Computed values

An ordered monolayer of the silanetriol C12H25F3O3Si (O-H* + R-Si(OH)3 → O-Si(OH)2R* + H2O, R = 12,12,12-trifluorododecyl) on silanol-terminated (101) alpha-cristobalite SiO<sub>2</sub> with 4.9 Q³ Si-OH sites per nm² (2.45 molecules per nm², 1 per cell) was studied in rev-vdW-DF2 (remark: not checked against measurements; the silanes aren't cross-linked), where its energy of reaction per attached molecule starting from the unfunctionalised substrate and the gas (negative if downhill) equals -1.63 eV and its area-normalized reaction energy with respect to the uncoated substrate and the vapor (negative values favorable) equals -4.0 eV/nm².
the gas-phase reaction MoO2Br2 + Si(NH2)3 → MoO2Br + SiBr(NH2)3 (second reactant: a molecular model of a K centre, which is a threefold Si with an unpaired electron; surface modeled: silicon nitride) was studied in PW6B95-D3(BJ)//ωB97X-D3(BJ) (remark: not checked against measurements; the pair has a much lower bound form, so the molecule may stay on the site instead), where its ΔH<sub>r</sub>(T = 298 K) equals -73.2 kJ mol⁻¹.
the reaction Mo(PhEt)2* → Mo(cyclo[C(CHCH3)CHCHCHCHCH])(PhEt)* + H* on Mo(110) precovered with 4.6 CN per nm² (1.75 nm² cell, PhEt: ethylbenzene) was studied in harmonic transition-state theory on r2SCAN+rVV10//rev-vdW-DF2 (remark: the same calculation in rev-vdW-DF2 missed its lab check on clean surfaces' barriers; any barrier to entering the layer is left out), where its log10 of the reactive sticking coefficient at 300 °C, neglecting site blocking by the layer equals 0.0.
Within scalar-relativistic r2SCAN, an isolated pair of neutral Be and Te atoms (lowest electronic state found, spin-unrestricted) is found to have a ⟨S²⟩ at 0.4 Å of 0.00, a ⟨S²⟩ at 0.45 Å of 0.00, a ⟨S²⟩ at 0.5 Å of 0.00, a ⟨S²⟩ at 0.6 Å of 0.00, a ⟨S²⟩ at 0.7 Å of 0.00 and a ⟨S²⟩ at 0.8 Å of 0.00.
W_2 on Si(111) terminated with 1 ML CH<sub>3</sub>, counted as one CH<sub>3</sub> per top Si atom (lowest form found, unreacted with the surface) was studied in HSE06+D3(BJ)//r2SCAN+rVV10 (remark: the same calculation in r2SCAN+rVV10 missed its lab check; rests on an intact structure that is metastable against reacting with the surface), where its per-atom dissociation energy of the supported cluster into isolated adatoms equals 1.70 eV and its dissociation energy for loss of one atom as an isolated adatom equals 3.40 eV.
Within r2SCAN meta-GGA, a-Al<sub>2</sub>O<sub>3</sub>/a-SiO<sub>2</sub> interface with a nearby oxygen vacancy (5.2 Å into the amorphous Al2O3 from interface 1, at a site bonded to 4 Al, Fermi level at the VBM of amorphous Al2O3, against O2 molecules) (remark: one site in one model; a nearby site is lower; a lower state of another sort isn't counted; includes a wider rearrangement of the stack; a lower structure may be missing; not checked against measurements) is found to have a formation energy of the +2 charge state of 0.16 eV.
gaseous WO2H2 (name: dihydridodioxotungsten) was studied in ωB97X-D3(BJ), where its W–O distance (center to ligand) equals 1.688 Å, its W–H distance (center to ligand) equals 1.731 Å, its H–W–H angle equals 118 °, its H–W–O interatomic angle equals 107 ° and its O–W–O angle equals 109 °.
The etch step (*N)2SiF2 + HF(g) + NH3(g) → (*N)SiF3 + *NH + NH3(g) (HF breaking the Si-N back bond, with NH3 as the proton's relay; once the site has reacted with 1 HF) on F/NH-terminated a-Si<sub>3</sub>N<sub>4</sub> (4.3 F/nm², 4.3 NH/nm²) (at the Si that starts bonded to F at 1.58, F at 1.58, N at 1.72 and N at 1.74 Å, whose 1.72 Å bond breaks, 1.16 nm² cell) was studied in r2SCAN+rVV10 (remark: one patch of a glass that a learned potential made; one site of one small amorphous model; the surface is metastable, as it has a lower form), where its highest occupied orbital energy of the initial slab on the absolute vacuum scale equals -6.28 eV and its lowest unoccupied orbital energy of the initial slab on the absolute vacuum scale equals -2.10 eV.
the gas-phase reaction CH2ICHO → CH2CO + HI was studied in optB88-vdW//PBE0-D3(BJ) (remark: not checked against measurements), where its ΔH<sub>r</sub>(T = 298 K) equals 49.7 kJ mol⁻¹.
Within G₀W₀@r2SCAN + r2SCAN relaxation energies, Ca incorporated on the Si sublattice in 4H-SiC (on the 2a site with 4 C neighbours at a mean 1.88 Å) (remark: the host's gap may be too narrow; not converged with the cell's size; not checked against measurements) is found to have a (−1/−2) thermodynamic transition level above the valence band edge of 1.73 eV.
the Be + Mn system (two neutral atoms in free space) (lowest electronic state found, the interaction energy over the bare nuclei's repulsion) was studied in scalar-relativistic r2SCAN (remark: not checked against measurements), where its screening function at r = 0.8 Å equals 0.0265, its screening function at r = 0.9 Å equals 0.0177, its screening function at r = 1 Å equals 0.0121, its screening function at r = 1.1 Å equals 0.00848, its screening function at r = 1.2 Å equals 0.00611 and its screening function at r = 1.3 Å equals 0.00443.
Within r2SCAN+rVV10//rev-vdW-DF2, the reaction IrH(CO)4(g) + 9/4 O2(g) → Ir(s) + 4 CO2(g) + 1/2 H2O(g) (remark: this method missed its lab check, putting depositions too far uphill) is found to have a reaction energy from total electronic energies of -11.37 eV, a free energy change of the reaction at 200 °C, 1 bar of each gas of -11.57 eV, a free energy change of the reaction at 300 °C, 1 bar of each gas of -11.64 eV and a free energy change of the reaction at 400 °C, 1 bar of each gas of -11.72 eV.